First-principles data

Crystal, Symmetry, System, Theory, Strain perpendicular to the (0001) plane [%]
wurtzite LiCl, -, under biaxial strain of -1.6% in the (0001) plane, PBEsol, 1.725
SiO2, P6222, -1% biaxial strain in the (0001) plane, PBE, 1.175
Sb₂Se₂Te, "R3̄m, rhombohedral", under biaxial strain of +2% in the (0001) plane, PBE+D3(BJ), -2.210
PbSi₄C₅, "R3m, rhombohedral", under biaxial strain of -1.2% in the (0001) plane, PBE, 0.294
Nb₂Ba₄O₉, "P6₃/m, hexagonal", under biaxial strain of +2.4% in the (0001) plane, PBEsol, -2.706
Zr₂CSn MAX phase, "P6₃/mmc, hexagonal", under biaxial strain of -0.75% in the (0001) plane, r2SCAN, 0.567
Pt₃S₄Se₂, "P3̄m1, trigonal", under biaxial strain of +1.5% in the (0001) plane, rVV10, -2.514
hcp Cu, P63/mmc, -2% biaxial strain in the (0001) plane, PBEsol, 1.293
VWSeTe₃, "P3m1, trigonal", under biaxial strain of -1.2% in the (0001) plane, rev-vdW-DF2, 0.671
NbWS3Te, P3m1, -1% biaxial strain in the (0001) plane, PBE+D3(BJ), 0.606
WMoS2Se2, P-6m2, -4.5% biaxial strain in the (0001) plane, PBE+D3(BJ), 1.705
ReNbS₂Se₂, "P6̄m2, hexagonal", under biaxial strain of -1.5% in the (0001) plane, r2SCAN+D3(BJ), 0.165